- tetragonal Cu<sub>2</sub>ZnI<sub>4</sub> in I-42m, No. 121: vdW-DF-cx ΔH<sub>f</sub> -0.52 eV per atom
- tetragonal Li<sub>2</sub>ScAlO<sub>4</sub> in I-42m, No. 121: HSE03 theoretical E<sub>g</sub> (direct) 6.562 eV
- tetragonal AgCd<sub>2</sub>InS<sub>4</sub> in I-42m, No. 121, P = 6 GPa: DFT (PBEsol) volume 22.4 Å³/atom
- monoclinic Ca<sub>2</sub>Sc<sub>3</sub>GaTe<sub>8</sub> in Pm, No. 6, lattice fixed to that of Ca<sub>2</sub>Al<sub>3</sub>GaTe<sub>8</sub>: hybrid DFT (HSE06) theoretical E<sub>g</sub> (direct) 1.893 eV
- tetragonal Mn<sub>4</sub>Pd<sub>4</sub>Ge in I4/mmm, No. 139, lattice fixed to that of Ag<sub>4</sub>Pd<sub>4</sub>Ge: r2SCAN+rVV10 magnetic moment per atom 1.95 μB per atom
- monoclinic Mg<sub>4</sub>PdAu<sub>3</sub>Al<sub>2</sub> in C2, No. 5: DFT (r2SCAN) DOS within ~0.4 eV of E<sub>F</sub> 0.313 states/eV per atom
- Au2AgZn in P4/mmm: LAK (remark: doubtful: it includes the strain energy of another functional's geometry) ΔH<sub>f</sub> -0.10 eV per atom
- orthorhombic K<sub>3</sub>AlP<sub>2</sub> in Ibam, No. 72, biaxially strained by +2.4% in the (001) plane: DFT (r2SCAN) (remark: without LO-TO splitting) highest-frequency Γ mode without LO–TO splitting 366 cm⁻¹
- tetragonal Cd<sub>2</sub>SePo in I-42d, No. 122: PET-MAD-S 1.6 (machine-learned potential) ΔH<sub>f</sub> -0.56 eV per atom
- hexagonal BaAgP in P-6m2, No. 187, -4.5% axial strain in the [0001] direction: DFT (PBEsol) E<sub>strain</sub> 14.18 meV per atom, stress along the uniaxial loading direction (positive for tension) -3.959 GPa
- cubic V<sub>6</sub>SiAs in Pm-3, No. 200: PET-MAD-S 1.6 (machine-learned potential) compression modulus 175 GPa
- monoclinic La<sub>4</sub>N<sub>2</sub>S<sub>3</sub> in C2/c, No. 15, -1.5% axial strain in the [010] direction: DFT (r2SCAN) cell length a 13.04 Å, cell length b 9.977 Å, c 6.556 Å, volumetric mass density 5.295 g/cm3, mean distance to the closest neighbouring atom 2.557 Å, shortest center-to-vertex distance in the N coordination polyhedron 2.351 Å